First-principles data

- intermediate in the gas-phase ligand-exchange reaction WO2Cl2 + AlI3 → WO2ClI + AlClI2, singlet, with both the reactant and the product bonds: PBE0-D3(BJ)//ωB97X-D3(BJ) (remark: not checked against measurements) relative enthalpy at 298 K (vs. separated reactants) -48.9 kJ/mol
- an isolated pair of neutral Ar and Ti atoms, lowest electronic state found, head-on collision, by centre-of-mass energy: scalar-relativistic LDA (remark: not checked against measurements) minimum interatomic separation R_min in a collision at 1 eV 2.018 Å, minimum interatomic separation R_min in a collision at 3 eV 1.796 Å, minimum interatomic separation R_min in a collision at 10 eV 1.527 Å, minimum interatomic separation R_min in a collision at 30 eV 1.253 Å, minimum interatomic separation R_min in a collision at 100 eV 0.941 Å, minimum interatomic separation R_min in a collision at 300 eV 0.712 Å
- β-MgPd3 (space group Pm-3m), r2SCAN structure: PBEsol + Boltzmann transport with a constant mean free path (remark: the same calculation in r2SCAN missed its lab check) ordinary low-field Hall coefficient RH at 295 K (negative for electrons) -0.167 ×10⁻¹⁰ m³/C
- dicobalt hexacarbonyl tert-butylacetylene adsorbed on bare Ir(111), coverage 0.63 × 10¹⁴ cm⁻², molecular state: r2SCAN+rVV10 (remark: at best metastable, as a reacted form is lower in r2SCAN+rVV10) net charge of the adsorbed species by Bader partitioning 0.12 e, ΔΦ -0.93 eV
- amorphous In-Ga-Zn oxide (In:Ga:Zn = 4:2:3), In atom (bonded to 6 O; 3.83 Å from the defect) at interstitial H (charge -1; as a hydroxyl; nearest metals Zn at 2.7 Å, Ga at 2.7 Å, Zn at 2.7 Å, In at 2.8 Å and In at 3.0 Å): LAK on r2SCAN geometries (remark: such values missed their lab check, which had only other elements; a learned potential made the glass; metals trap two of the electrons, and in HSE06 such forms are almost never as stable as charge +1; includes a lasting rearrangement of the glass) ¹¹⁵In NMR quadrupolar coupling parameter C_Q 95 MHz
- Mo(NH2)Cl4 on β-Mo2N(001) with both Mo and N atoms in the terminating layer: RPBE//rev-vdW-DF2 (remark: the same calculation in rev-vdW-DF2 missed its lab check) formation energy ΔEf with respect to solid molybdenum and gaseous HCl, NH3 and H2 -4.96 eV
- a-InGaZnO (In:Ga:Zn = 1:3:6), O vacancy (charge +1; the missing O was bonded to 1 Ga and 3 Zn; nearest metals Ga at 1.8 Å, Zn at 1.9 Å, Zn at 2.1 Å, Zn at 2.6 Å and Ga at 3.1 Å): LAK on r2SCAN geometries (remark: not checked against measurements; a learned potential made the glass; this form is never the stable one in HSE06) RMS field spread σB of the whole In, Ga and H EPR hyperfine pattern about its center of gravity 23.9 mT, second-moment width √M2 of the full In, Ga and H ESR hyperfine envelope omitting the nucleus with the largest share of M2 9.8 mT, spin-density participation ratio normalised to a cell of about 150 atoms 0.067
- MoF2Cl2 + F⁺ + 2e⁻ channel in the electron ionization of gas-phase MoF3Cl2: B2GP-PLYP-D3(BJ)//ωB97X-D3(BJ) (remark: not checked against measurements) 0 K thermochemical limit for the reaction 21.09 eV
- gas-phase dissociative ionization e⁻ + Ir(iPr-amd)(CO) → Ir(iPr-amd)⁺ + CO + 2 e⁻, iPr-amd: N,N'-diisopropylacetamidinato: B2GP-PLYP-D3(BJ)//ωB97X-D3(BJ) (remark: not checked against measurements) 0 K thermochemical limit for the reaction 9.25 eV
- Sb-doped, O-deficient tetragonal ZrO2 (P42/nmc) with Sb on 12.5% of cation sites and compensating vacancies on 3.12% of O sites, 0 GPa, Zr28Sb4O62 quasirandom supercell, single configuration: HSE06 on r2SCAN+rVV10 geometries (remark: not checked against measurements; the tetragonal cell is distorted, and is tetragonal only on average) computed Eg (counting any defect levels) 3.8 eV
- clean Al-adatom AlN(000-1)-(2×2) surface, reaction NH3(g) → NH2* + H* (dissociative adsorption; NH2 goes to the Al adatom and H to the N rest atom) at an adatom and the nearest rest atom (bare Al and bare N), A = 1.00 nm² per surface cell: transition-state theory on r2SCAN+rVV10 (remark: this method missed its lab check on barriers) log10 k_ads→TS (k in s⁻¹) at 1100 °C 10.6, log10 k_ads→TS (k in s⁻¹) at 1350 °C 10.8, log10 k_ads→TS (k in s⁻¹) at 1600 °C 10.9
- slab model of the orthorhombic Pca21 ZrO2 (111) surface (free-standing, 2 cation layers), P along c, adsorption of 1 OH⁻ on the P+ surface and 1 H⁺ on the P− surface per 46 Å²: HSE06 on r2SCAN+rVV10 geometries (remark: this method missed its lab check; sensitive to the arrangement of H; the k-mesh can miss a band edge) ionisation energy I from bulk Ev at the surface with positive bound charge 7.61 eV, ionization energy (IE) from the bulk VBM at the face with negative polarization charge 7.27 eV
- bare NiAl(110) surface, surface Al atom (bonded to 6 Ni and 2 Al, and to F of the adsorbate; 0.1 Å above the adsorbate-free surface's top heavy atom) beside reacted hexafluorobutadiene (split into 2 × F (on Al) and C4F4 (on Al and Ni)), 1.08 nm⁻² coverage: r2SCAN ΔSCF on r2SCAN+rVV10 geometries (remark: its lab check passed, but had no case like this; other products may be lower) Al 2p3/2 binding energy shift relative to the substrate peak 0.42 eV, Al 2p3/2 CLS in the initial-state approximation, relative to the substrate peak 0.53 eV, Al 2p3/2 XPS shift due to final-state effects, measured from the substrate's own peak -0.11 eV
- gaseous Sn(SiH3)4⁺, doublet, cation of: tetrakis(silyl)tin: ωB97X-D3(BJ) minimum Sn–Si distance between central atom and ligand 2.542 Å, longest Sn(center)–Si(ligand) distance 2.638 Å, smallest ∠(Si–Sn–Si) 72 °, largest Si–Sn–Si bond angle 127 °
- formation of I⁺ and BClI by cleavage of the rearranged molecular ion BClI2⁺ in the gas phase: ωB97M-V//ωB97X-D3(BJ) (remark: not checked against measurements) dissociation energy at 0 K 4.32 eV
- a-InGaZnO (In:Ga:Zn = 1:1:2), O atom (neighbours Ga at 1.88 Å (which has 4 O), Zn at 2.00 Å (4 O), In at 2.10 Å (4 O), Zn at 2.21 Å (5 O); 3.78 Å from the defect) at an O vacancy (charge +1; the missing O was bonded to 2 In and 2 Zn; nearest metals In at 2.0 Å, Zn at 2.0 Å, In at 2.5 Å, Zn at 2.6 Å and Zn at 3.5 Å): LAK on r2SCAN geometries (remark: a learned potential made the glass; this form is never the stable one in HSE06) s-orbital spin population in the atom's PAW sphere 0.003 electrons, p-projected spin density integrated over the atomic PAW sphere 0.041 electrons